Computed values

r²SCAN ΔSCF on r²SCAN+rVV10 geometries predicts that an O atom (in ClH3MoO3; bonded to H and Mo; donating an H bond to O) of the adsorbed product of the step O-MoCl2(OH)2* + H2O → O-MoCl(OH)3* + HCl (earlier: MoCl5 binds at O-H and loses Cl as HCl, then H2O replaces the grafted group's Cl with OH, releasing HCl (twice)) on α-cristobalite SiO2(101) with 4.9 single silanols per nm² (coverage 0.61 per nm²) (remark: its lab check passed, but had no case like this; the product may have lower forms) has an O 1s binding energy (referenced to the vacuum level of the adsorbate-free surface, calibrated to one measured line) of 537.35 eV, an O 1s BE shift from the substrate signal of -0.62 eV, an initial-state part of BE(O 1s) − BE(substrate O 1s) of 0.46 eV and a core-hole screening contribution to the O 1s BE shift relative to the substrate signal of -1.08 eV.

HSE06 ΔSCF on r²SCAN+rVV10 geometries predicts that a surface O atom (bonded to 3 Hf, and to Si of the adsorbate; 1.2 Å below the adsorbate-free surface's top heavy atom) beside intact adsorbed SiH4 on (-111)-oriented monoclinic HfO2 after surface hydroxylation (2.3 × 10¹⁴ terminal and 2.3 × 10¹⁴ bridging OH groups/cm²) (coverage 0.76 per nm²) (remark: its lab check passed, but had no case like this) has an O 1s binding energy (referenced to the vacuum level of the adsorbate-free surface, calibrated to one measured line) of 536.13 eV and an O 1s BE shift from the substrate signal of 0.94 eV.